First-principles data

Task: estimate the MACE-MPA-0 (machine-learned potential) result for rhombohedral Ba1 Ir1 La2 (space group R3m, No. 160).
Answer: formation energy per atom -0.47 eV/atom

Task: estimate the HSE06 result for rhombohedral S1 Te1 Tl1 Y1 (space group R3m, No. 160).
Answer: formation energy per atom -1.43 eV/atom

Q: What does MACE-MPA-0 (machine-learned potential) give for tetragonal Ir2 Sc1 Zr1 (space group P4/mmm, No. 123) (remark: doubtful: it relaxed to a cell whose proportions differ from the given one's by over 8%)?
A: The formation energy per atom is -0.91 eV/atom.

Task: estimate the vdW-DF-cx result for IrPtAg2Cu6 (space group Pm) (remark: doubtful: it includes the strain energy of another functional's geometry).
Answer: formation energy per atom 0.05 eV/atom

Task: estimate the r²SCAN+D3(BJ)-ATM result for Sc2AlN3 (space group C2/m).
Answer: formation energy per atom -1.91 eV/atom

Task: estimate the OFR2 result for orthorhombic As1 Se1 Y2 (space group Pmmn, No. 59) (remark: doubtful: it includes the strain energy of another functional's geometry).
Answer: formation energy per atom -1.88 eV/atom

Task: estimate the OFR2 result for orthorhombic C4 Ta2 Ti1 W1 (space group Cmmm, No. 65) (remark: doubtful: it includes the strain energy of another functional's geometry).
Answer: formation energy per atom -0.63 eV/atom

Task: estimate the r2SCAN result for tetragonal Hf1 In1 Ru2 (space group P4/mmm, No. 123).
Answer: formation energy per atom -0.50 eV/atom

Task: estimate the PET-MAD-S 1.6 (machine-learned potential) result for tetragonal Ge2 Nb1 Sc2 Ta1 (space group P-4m2, No. 115).
Answer: formation energy per atom -0.70 eV/atom

Q: What does r²SCAN+D3(BJ) give for Hf2Au3Cu (space group P4mm)?
A: The formation energy per atom is -0.48 eV/atom.

Task: estimate the AM05 result for cubic Al1 Cu1 Ni1 Ti1 (space group F-43m, No. 216).
Answer: formation energy per atom -0.49 eV/atom

Q: What does r²SCAN+rVV10 give for WZr3Se4Te4 (space group P3m1)?
A: The formation energy per atom is -0.84 eV/atom.

Task: estimate the r2SCAN result for Sr2TlInBr6 (space group R3).
Answer: formation energy per atom -1.88 eV/atom

Task: estimate the vdW-DF2 result for cubic Au1 Ca2 Cu1 (space group Fm-3m, No. 225) (remark: doubtful: it includes the strain energy of another functional's geometry).
Answer: formation energy per atom -0.65 eV/atom

Q: What does LDA give for Mg2LuAs2 (space group P-3m1)?
A: The formation energy per atom is -0.82 eV/atom.

Task: estimate the SCAN+rVV10 result for ScAuZnIn (space group F-43m).
Answer: formation energy per atom -0.59 eV/atom

Q: What does LDA give for trigonal Al2 Ga1 P1 Sb2 (space group P3m1, No. 156)?
A: The formation energy per atom is -0.24 eV/atom.

Q: What does optB86b-vdW give for B6AsP3Sb2 (space group P1) (remark: doubtful: it includes the strain energy of another functional's geometry)?
A: The formation energy per atom is -0.03 eV/atom.

Task: estimate the r²SCAN+D3(BJ)-ATM result for monoclinic As1 Li4 P3 Zn4 (space group Cm, No. 8).
Answer: formation energy per atom -0.62 eV/atom

Task: estimate the PET-OMat-S (machine-learned potential) result for cubic Mo1 Rh1 Ta1 V1 (space group F-43m, No. 216).
Answer: formation energy per atom -0.23 eV/atom

Q: What does PBEsol give for orthorhombic Hg4 S2 Se1 Te1 (space group Amm2, No. 38)?
A: The formation energy per atom is -0.17 eV/atom.

Q: What does AM05 give for orthorhombic Cu1 Mg3 Ni2 Y6 (space group Cmmm, No. 65) (remark: doubtful: it includes the strain energy of another functional's geometry)?
A: The formation energy per atom is -0.19 eV/atom.

Task: estimate the PET-OMAD-S (machine-learned potential) result for monoclinic Al1 Ga1 Sb2 (space group P2/m, No. 10).
Answer: formation energy per atom -0.01 eV/atom

Task: estimate the PET-OMat-S (machine-learned potential) result for monoclinic Ag2 S2 Si1 Te2 Zn1 (space group C2, No. 5).
Answer: formation energy per atom -0.30 eV/atom